Task: estimate the r2SCAN result for an H atom (neighbours Ga at 1.61 Å (which has 3 O), In at 2.08 Å (5 O); nearest O at 2.65 and 2.67 Å) at an O vacancy with one H 3.3 Å away (charge 0; as H on metal; the missing O was bonded to 2 In, 1 Ga and 1 Zn; the metals nearest to the vacant site are In at 1.9 Å, In at 2.0 Å, In at 2.6 Å, In at 2.8 Å and Ga at 3.4 Å) in In-Ga-Zn oxide (amorphous, 2:3:1 metal atomic ratio) (remark: not checked against measurements; a learned potential made the glass; this form is never the stable one in HSE06).
Answer: Fermi contact term of the ¹H hyperfine interaction 11.1 MHz, smallest-magnitude principal value of the ¹H hyperfine tensor 9.7 MHz, ¹H HFCC (intermediate-magnitude principal component) 10.3 MHz and principal ¹H hyperfine coupling constant of greatest magnitude 13.2 MHz

Task: estimate the r2SCAN result for an H atom (neighbours Ga at 1.62 Å (which has 3 O), Zn at 1.82 Å (3 O); nearest O at 2.81 and 2.84 Å) at an O vacancy holding one H (charge 0; as H on metal; the missing O was bonded to 1 Ga and 3 Zn; nearest metals Ga at 1.7 Å, Zn at 2.0 Å, Zn at 2.8 Å, Zn at 3.1 Å and Ga at 3.5 Å) in amorphous Ga-Zn-O with Ga:Zn = 1:2 (remark: not checked against measurements; a learned potential made the glass; the structure isn't a minimum in HSE06; it may ionize in a larger cell; this form is never the stable one in HSE06).
Answer: Fermi contact term of the ¹H hyperfine interaction 5.0 MHz, smallest-magnitude principal value of the ¹H hyperfine tensor 3.9 MHz, ¹H HFCC (intermediate-magnitude principal component) 4.0 MHz and principal ¹H hyperfine coupling constant of greatest magnitude 7.0 MHz

Q: What does HSE06 on r²SCAN geometries give for an H atom (neighbours Zn at 1.69 Å (which has 3 O), Zn at 1.74 Å (3 O), Zn at 1.75 Å (3 O); nearest O at 2.36 and 2.52 Å) at an O vacancy with one H 3.3 Å away (charge 0; as H on metal; the missing O was bonded to 4 Zn; the metals nearest to the vacant site are In at 1.8 Å, Zn at 2.0 Å, Zn at 2.1 Å, In at 2.5 Å and Zn at 3.4 Å) in amorphous In-Zn-O with In:Zn = 1:5 (remark: not checked against measurements; a learned potential made the glass; it may ionize in a larger cell; this form is never the stable one in HSE06)?
A: The Fermi contact term of the ¹H hyperfine interaction is 2.5 MHz, the smallest-magnitude principal value of the ¹H hyperfine tensor is 1.4 MHz, the ¹H HFCC (intermediate-magnitude principal component) is 1.7 MHz and the principal ¹H hyperfine coupling constant of greatest magnitude is 4.3 MHz.

Task: estimate the LAK on r²SCAN geometries result for an H atom (neighbours Ga at 1.56 Å (which has 3 O), Zn at 1.98 Å (4 O); nearest O at 2.17 and 2.59 Å) at an O vacancy holding one H (charge 0; as H on metal; the missing O was bonded to 1 In, 2 Ga and 1 Zn; nearest metals Zn at 1.7 Å, Ga at 1.9 Å, Ga at 2.3 Å, In at 2.7 Å and Ga at 3.2 Å) in amorphous In-Ga-Zn oxide (In:Ga:Zn = 1:3:6) (remark: not checked against measurements; a learned potential made the glass; it may ionize in a larger cell; this form is never the stable one in HSE06).
Answer: Fermi contact term of the ¹H hyperfine interaction 11.2 MHz, smallest-magnitude principal value of the ¹H hyperfine tensor 9.4 MHz, ¹H HFCC (intermediate-magnitude principal component) 10.8 MHz and principal ¹H hyperfine coupling constant of greatest magnitude 13.4 MHz

Task: estimate the r2SCAN result for an H atom (neighbours Ga at 1.70 Å (which has 5 O), In at 1.88 Å (4 O); nearest O at 2.31 and 2.37 Å) at an O vacancy with one H 2.9 Å away (charge 0; as H on metal; the missing O was bonded to 3 In and 1 Ga; the metals nearest to the vacant site are In at 1.8 Å, In at 2.2 Å, Ga at 2.2 Å, In at 3.4 Å and In at 3.6 Å) in InGaZnO4 in the amorphous state (remark: not checked against measurements; a learned potential made the glass; it may ionize in a larger cell; this form is never the stable one in HSE06).
Answer: Fermi contact term of the ¹H hyperfine interaction 156 MHz, smallest-magnitude principal value of the ¹H hyperfine tensor 153 MHz, ¹H HFCC (intermediate-magnitude principal component) 155 MHz and principal ¹H hyperfine coupling constant of greatest magnitude 160 MHz

Task: estimate the LAK on r²SCAN geometries result for an H atom (no metal; nearest O at 2.42 and 2.93 Å; H at 0.748 Å) at an O vacancy with two H 2.4 and 2.7 Å away (charge +1; as H2; the missing O was bonded to 1 In, 1 Ga and 1 Zn; the metals nearest to the vacant site are Ga at 2.0 Å, Zn at 2.0 Å, In at 2.9 Å, Ga at 3.1 Å and Ga at 3.2 Å) in amorphous In-Ga-Zn oxide (In:Ga:Zn = 1:2:1) (remark: not checked against measurements; a learned potential made the glass; this form is never the stable one in HSE06).
Answer: Fermi contact term of the ¹H hyperfine interaction 4.8 MHz, smallest-magnitude principal value of the ¹H hyperfine tensor -1.2 MHz, ¹H HFCC (intermediate-magnitude principal component) 1.8 MHz and principal ¹H hyperfine coupling constant of greatest magnitude 13.7 MHz

Q: What does HSE06 on r²SCAN geometries give for an H atom (neighbours Ga at 1.62 Å (which has 3 O), Zn at 1.88 Å (3 O); nearest O at 2.55 and 2.72 Å) at an O vacancy holding one H (charge 0; as H on metal; the missing O was bonded to 2 Ga and 1 Zn; nearest metals Ga at 1.7 Å, Ga at 1.9 Å, Zn at 2.0 Å, Zn at 3.1 Å and Ga at 3.3 Å) in amorphous Ga-Zn oxide (Ga:Zn = 2:1) (remark: not checked against measurements; a learned potential made the glass; it may ionize in a larger cell; this form is never the stable one in HSE06)?
A: The Fermi contact term of the ¹H hyperfine interaction is 89 MHz, the smallest-magnitude principal value of the ¹H hyperfine tensor is 84.0 MHz, the ¹H HFCC (intermediate-magnitude principal component) is 86.0 MHz and the principal ¹H hyperfine coupling constant of greatest magnitude is 96.0 MHz.

Q: What does LAK on r²SCAN geometries give for an H that isn't a hydroxyl's at an O vacancy holding one H (charge 0; with one electron trapped on metals) in amorphous In-Ga-Zn oxide (In:Ga:Zn = 4:2:3) (remark: not checked against measurements; a learned potential made the glass; such forms are almost never the stable ones; most sites may ionize in a larger cell; some sites have a separate and much higher structure than the next lower charge's)?
A: The mean ¹H Fermi contact hyperfine coupling across 12 sites is 102 MHz, the lowest of 12 site values of the isotropic ¹H hyperfine parameter is 5.0 MHz, the maximum isotropic ¹H hyperfine coupling constant over 12 sites is 355 MHz and the 1σ spread in A_iso(¹H) across 12 sites is 94 MHz.

Task: estimate the HSE06 on r²SCAN geometries result for an H atom (neighbours Ga at 1.76 Å (which has 4 O), In at 1.84 Å (5 O); nearest O at 2.30 and 2.33 Å) at an O vacancy with one H 3.4 Å away (charge 0; as H on metal; the missing O was bonded to 2 In and 2 Ga; the metals nearest to the vacant site are Ga at 1.9 Å, In at 2.0 Å, Zn at 2.2 Å, Ga at 2.9 Å and Zn at 3.7 Å) in amorphous In-Ga-Zn oxide (In:Ga:Zn = 3:2:1) (remark: not checked against measurements; a learned potential made the glass; this form is never the stable one in HSE06).
Answer: Fermi contact term of the ¹H hyperfine interaction 24.2 MHz, smallest-magnitude principal value of the ¹H hyperfine tensor 22.4 MHz, ¹H HFCC (intermediate-magnitude principal component) 23.0 MHz and principal ¹H hyperfine coupling constant of greatest magnitude 27.1 MHz